[r2SCAN meta-GGA] In-Zn-O in the amorphous phase (In:Zn at. ratio 1:1), Zn atom (bonded to 4 O; 2.91 Å from the defect) at an O vacancy holding one H (charge +1; as H on metal; the missing O was bonded to 1 In and 3 Zn; nearest metals Zn at 1.9 Å, In at 1.9 Å, Zn at 2.1 Å, Zn at 2.6 Å and Zn at 3.3 Å) (remark: not checked against measurements; a learned potential made the glass; without the cell's charged background, about 0.2 eV higher per unit of positive charge; with the core hole its sign may differ): Zn 1s BE shift (initial state only) vs. mean Zn BE of the defect-free film = 0.18 eV, Zn 1s binding energy shift in the initial-state approximation, relative to the same atom without the defect = -0.05 eV
[B2GP-PLYP-D3(BJ)//ωB97X-D3(BJ)] gaseous MnO(OH)2, name: dihydroxooxomanganese (remark: not checked against measurements; spin-contaminated; a ground state's spin is unsure): first adiabatic ionization energy = 9.65 eV
[HSE06 on r2SCAN+rVV10 geometries] Mg-Ta co-doped wurtzite AlN with 16.7% Mg and 8.33% Ta on the cation sites, (0001) film, -3% epitaxial strain, one Al36Mg8Ta4N48 SQS supercell (remark: this method missed its lab check): calculated energy gap (counting any defect levels) = 2.83 eV
[r2SCAN on r2SCAN+rVV10 geometries] (101)-oriented α-cristobalite SiO2 with a single-silanol surface concentration of 4.9 × 10¹⁴ cm⁻², In atom (in C6H19HfInN3O2; bonded to 2 O and N, and to 2 O of the surface) of the adsorbed product of the step In-O-H* + Hf(NMe2)4 → In-O-Hf(NMe2)3* + HNMe2 (earlier: InMe3 binds at O-H and loses Me as CH4, then H2O replaces the grafted group's Me with OH, releasing CH4 (twice)), surface concentration Γ = 0.61 nm⁻² (remark: the product may have lower forms): net Bader charge of the indium atom in the ground state = 1.87 e, q_Bader(In) with the core hole (hole charge included) = 2.29 e, Bader electrons gained by the adsorbate upon core-hole creation (overestimates the charge transfer) = 0.20
[LAK on r2SCAN geometries] amorphous In-Ga-Zn-O (In:Ga:Zn = 1:2:1), O atom (bonded to 2 In and 2 Zn; 3.00 Å from the defect) at an O vacancy (charge 0; the missing O was bonded to 3 In and 1 Ga; nearest metals In at 1.3 Å, Ga at 2.0 Å, In at 2.4 Å, In at 2.5 Å and Zn at 3.1 Å) (remark: such values missed their lab check; a learned potential made the glass): ¹⁷O quadrupolar coupling constant C_Q = -1.83 MHz
[HSE06 hybrid DFT] periclase (magnesium oxide), Fe at an interstitial site, using elemental reference phases for the atomic chemical potentials (remark: a lower state may be missing; a hybrid suits this metal reservoir poorly; not checked against measurements): formation energy (E_F = E_g/2) = 7.55 eV, favored charge state for the Fermi level at the gap center = 2 e, E_form at the VBM (q = +3) = -0.19 eV, E_form at the VBM (q = +2) = 1.02 eV, E_form at the VBM (q = +1) = 4.51 eV, E_form at the VBM (q = 0) = 9.90 eV
[r2SCAN+rVV10] polar orthorhombic (Pca21) Hf0.5Zr0.5O2 with Nb on 12.5% of the cation sites and compensating vacancies on 3.12% of the cation sites, stress-free, one quasi-random Zr14Hf13Nb4O64 cell, uniform polarization reversal through the tetragonal structure (remark: not checked against measurements; the tetragonal structure is no minimum here, so the path may pass by others): activation barrier for ferroelectric switching = 57.0 meV per formula unit, E_reversed − E_initial (dopants fixed in place) = 5.4 meV per formula unit, c-axis spontaneous polarization, half the polarization change on switching = 55.2 μC/cm2
[r2SCAN+rVV10] hydroxyl-covered β-Ga2O3(010) slab with 5.8 terminal and 5.8 bridging OH per nm² of surface, O atom (in ClMoO2; bonded to Mo, and to Ga of the surface; accepting an H bond from O) of the adsorbed product of the step O-H* + MoO2Cl2 → O-MoO2Cl* + HCl, surface concentration Γ = 0.73 nm⁻² (remark: the product may have lower forms): d(O–Mo) = 1.74 Å, O(adsorbate)-Ga(surface) bond distance = 2.22 Å, H···acceptor distance of the hydrogen bond accepted from O = 2.11 Å, vertical position with respect to the top non-H surface atom prior to adsorption = -0.3 Å
[r2SCAN+rVV10] freestanding (011)-oriented HfO2 thin film 8 cation layers thick, cut from the ferroelectric orthorhombic Pca2_1 phase, polar c axis, -3% in-plane biaxial strain, unpassivated (remark: not checked against measurements; it may have no barrier to the lower form; only metastable): layer-averaged bond length for cation layer 7 (layer 1 at the positive polar face) = 2.102 Å, layer-averaged bond length for cation layer 8 (layer 1 at the positive polar face) = 2.064 Å
[DFT (PBEsol)] a 4-atom Mo cluster on bare RuAl(110), lowest form found, unreacted with the surface (remark: the same calculation in r2SCAN+rVV10 missed its lab check): cluster binding energy per atom vs. separated adatoms on the surface (positive = bound) = 0.25 eV, E_(N−1) + E_1 − E_N (adsorbed clusters and isolated adatom) = 0.42 eV, per-atom energy with the bulk metal as zero = 1.18 eV, cohesive energy per atom of the adsorbed cluster, including its bonding to the surface, vs. free atoms (positive = bound) = 5.94 eV, energy to split into supported clusters of 2 and 2 atoms = 1.09 eV
[scalar-relativistic r2SCAN] Cl–As pair (neutral atoms, isolated), As → Cl (at rest), vs. E_lab, classical scattering on the repulsive part of V(r), lowest state found (remark: not checked against measurements): elastic stopping cross section at 311 eV = 498 eV Å², elastic stopping cross section at 934 eV = 865 eV Å², elastic stopping cross section at 3113 eV = 1430 eV Å², elastic stopping cross section at 9340 eV = 2070 eV Å²
[HSE06 hybrid DFT] oxygen vacancy in amorphous In–Zn–O (In:Zn = 1:5), realization no. 3 of the 150-atom cell, electron chemical potential at the CBM, atomic reference ½O2 (remark: a learned potential made the glass; not checked against measurements; corrected for the glass's own relaxation): formation energy at the most stable site in charge state +2 = 1.89 eV
[G0W0@r2SCAN + r2SCAN relaxation energies] CuAu-I Ga0.5Al0.5As, Ir incorporated on the Al sublattice, ordered alloy (remark: spin-orbit coupling matters here, and is left out; less sure for a partly filled d or f shell; a lower state may be missing; not converged with the cell's size; not checked against measurements): (+2/+1) CTL above the VBM = 0.38 eV
[r2SCAN meta-GGA] a-InGaZnO4 at a low density of 5.24 g/cm³, In atom (with a share of the trapped electrons; neighbours O at 2.07, 2.11 and 2.12 Å; nearest metal In at 2.77 Å; 1.46 Å from the defect) at an O vacancy (charge 0; the missing O was bonded to 3 In and 1 Zn; nearest metals In at 1.5 Å, In at 2.0 Å, Zn at 2.8 Å, In at 2.8 Å and In at 3.3 Å) (remark: a learned potential made the glass): increase in s-electron count within the atomic sphere relative to the same atom without the defect = 0.13
[r2SCAN + harmonic transition-state theory] O vacancy close to the Ge(001)/GeO2 interface, 1.9 Å into the amorphous GeO2 from interface 1, total charge 0, reaction: Ge-Ge + H2 → Ge-H + H-Ge (remark: one path at one site in one model; only H's modes are counted; no tunnelling; not checked against measurements): forward H/D kinetic isotope effect at 125 °C = 2.5, forward H/D kinetic isotope effect at 400 °C = 2.2, deuterium kinetic isotope effect (k_H/k_D) for the backward reaction at 125 °C = 2.5, deuterium kinetic isotope effect (k_H/k_D) for the backward reaction at 400 °C = 1.8
[r2SCAN+rVV10] clean TiN(100) surface, inhibitor layer of diethyl sulfide (bound by Et2S → C2H5S* + C2H5*), 1.78 nm² surface unit cell, packing density 0.6 molecules/nm²: electron work function = 3.27 eV